According to r²SCAN+rVV10, Sr2CaBi2 (P-3m1) (T/K = 600) has a κph ∥ a of 0.67 W m⁻¹ K⁻¹, a lattice thermal conductivity κl in the b direction of 0.67 W m⁻¹ K⁻¹ and a lattice thermal conductivity along the c axis of 0.76 W m⁻¹ K⁻¹.
At the DFT (r2SCAN) level, CoSF (P2/m) (T/K = 600) shows a phononic part of the thermal conductivity of 4.0 W m⁻¹ K⁻¹, a lattice thermal conductivity κl in the absence of isotopic disorder of 4.0 W m⁻¹ K⁻¹, a κph with boundary scattering for 100 nm grains of 3.3 W m⁻¹ K⁻¹, a lattice thermal diffusivity of 1.3 mm²/s, a constant-volume heat capacity of 2.98 MJ/(m³ K) and a heat-capacity-weighted anharmonic linewidth (% of frequency) of 4.1.
At the DFT (r2SCAN) level, YBiO3 (Pnma) (T/K = 600) shows a phononic part of the thermal conductivity of 2.5 W m⁻¹ K⁻¹, a lattice thermal conductivity κl in the absence of isotopic disorder of 2.5 W m⁻¹ K⁻¹, a κph with boundary scattering for 100 nm grains of 2.0 W m⁻¹ K⁻¹, a lattice thermal diffusivity of 0.95 mm²/s, a constant-volume heat capacity of 2.63 MJ/(m³ K) and a heat-capacity-weighted anharmonic linewidth (% of frequency) of 5.2.
At the DFT (r2SCAN) level, CrB-type niobium monoboride (T/K = 600) (remark: metallic, and in good metals electrons carry most of the heat; by r2SCAN, their part is 76 W/(m K) at 300 K; the lattice part leaves out scattering by electrons, so may be too high) shows a κph ∥ a of 110 W m⁻¹ K⁻¹, a lattice thermal conductivity κl in the b direction of 74 W m⁻¹ K⁻¹ and a lattice thermal conductivity along the c axis of 84 W m⁻¹ K⁻¹.